Calculated properties

Q: What does r2SCAN+rVV10 give for an N atom (in C2H6N; bonded to 2 C, and to 2 Zn of the surface; one of 2 alike) of the adsorbed product of the step Hf(NMe2)3* → Hf(NMe2)2* + NMe2* (earlier: Hf(NMe2)4 dissociates at its bond to NMe2) on clean wz-ZnO(10-10) surface (surface coverage 0.75 nm⁻²) (remark: the product may have lower forms)?
A: The shortest N–C bond length is 1.46 angstrom, the maximum N–C bond length is 1.47 angstrom, the length of the shortest bond from nitrogen to surface zinc is 1.96 angstrom, the d_max(N–Zn) to the surface is 2.08 angstrom and the height along the surface normal, measured from the adsorbate-free slab's topmost heavy atom is 1.9 angstrom.

Task: estimate the r2SCAN+rVV10 result for an N atom (in C7H11HfN; bonded to 2 C and Hf; accepting an H bond from O) of the adsorbed product of the step O-H* + O-Hf(C5H5)(NMe2)2* → (O)2Hf(C5H5)(NMe2)* + HNMe2 (earlier: HfCp(NMe2)3 binds at O-H and loses NMe2 as HNMe2) on a-SiO2 (4.1 OH/nm²) (surface coverage 0.69 nm⁻²) (remark: one small patch, and a learned potential made the glass; the surface is metastable, as it has a lower form; the product may have lower forms).
Answer: shortest N–C bond length 1.46 angstrom, maximum N–C bond length 1.47 angstrom, bonded N–Hf distance 2.07 angstrom, H···A hydrogen-bond length (accepted from O) 1.81 angstrom and height along the surface normal, measured from the adsorbate-free slab's topmost heavy atom 1.4 angstrom

Task: estimate the r2SCAN+rVV10 result for an N atom (bonded to 2 C and Zr, and to Al of the surface; one of 3 alike) of intact adsorbed Zr(NMe2)4 on bare α-Al2O3(0001) (coverage 0.73 per nm²).
Answer: shortest N–C bond length 1.47 angstrom, maximum N–C bond length 1.49 angstrom, bonded N–Zr distance 2.34 angstrom, N–Al bond length to the surface 1.90 angstrom and height along the surface normal, measured from the adsorbate-free slab's topmost heavy atom 2.2 angstrom

Task: estimate the r2SCAN+rVV10 result for an N atom (bonded to 2 C and Mo, and to Ru of the surface; one of 3 alike) of intact adsorbed Mo(NMe2)4 on pristine Ru(0001) (surface coverage 0.99 nm⁻²).
Answer: shortest N–C bond length 1.46 angstrom, maximum N–C bond length 1.47 angstrom, bonded N–Mo distance 2.06 angstrom, N–Ru bond length to the surface 2.13 angstrom and height along the surface normal, measured from the adsorbate-free slab's topmost heavy atom 2.3 angstrom

Task: estimate the r2SCAN+rVV10 result for an N atom (in C6H18N3Ti; bonded to 2 C and Ti) of the adsorbed product of the step Ti(NMe2)4 → Ti(NMe2)3* + NMe2* on pristine W(110) (surface coverage 0.88 nm⁻²) (remark: the product may have lower forms).
Answer: shortest N–C bond length 1.44 angstrom, maximum N–C bond length 1.45 angstrom, bonded N–Ti distance 1.92 angstrom and height along the surface normal, measured from the adsorbate-free slab's topmost heavy atom 3.7 angstrom

Task: estimate the r2SCAN+rVV10 result for an N atom (in C6H18N3Zr; bonded to 2 C and Zr) of the adsorbed product of the step O-H* + Zr(NMe2)4 → O-Zr(NMe2)3* + HNMe2 on OH-terminated m-ZrO2(-111) (4.5 bridging OH nm⁻²) (surface coverage 0.75 nm⁻²) (remark: the product may have lower forms).
Answer: shortest N–C bond length 1.44 angstrom, maximum N–C bond length 1.45 angstrom, bonded N–Zr distance 2.09 angstrom and height along the surface normal, measured from the adsorbate-free slab's topmost heavy atom 3.3 angstrom

Q: What does r2SCAN+rVV10 give for an N atom (bonded to 2 C and Si, and to Hf of the surface) of intact adsorbed SiMe3(NMe2) on a-HfO2 (6.7 F/nm²) (surface coverage 0.84 nm⁻²) (remark: one small patch, and a learned potential made the glass; the surface is metastable, as it has a lower form)?
A: The shortest N–C bond length is 1.48 angstrom, the maximum N–C bond length is 1.49 angstrom, the bonded N–Si distance is 1.82 angstrom, the N–Hf bond length to the surface is 2.53 angstrom and the height along the surface normal, measured from the adsorbate-free slab's topmost heavy atom is -1.1 angstrom.

Task: estimate the r2SCAN+rVV10 result for an N atom (bonded to 2 C and Hf, and to Ga of the surface) of intact adsorbed HfCp(NMe2)3 on a-InGaZnO4 (6.9 OH/nm²) (surface coverage 0.86 nm⁻²) (remark: one small patch, and a learned potential made the glass; the surface is metastable, as it has a lower form).
Answer: shortest N–C bond length 1.47 angstrom, maximum N–C bond length 1.48 angstrom, bonded N–Hf distance 2.31 angstrom, N–Ga bond length to the surface 1.99 angstrom and height along the surface normal, measured from the adsorbate-free slab's topmost heavy atom 1.2 angstrom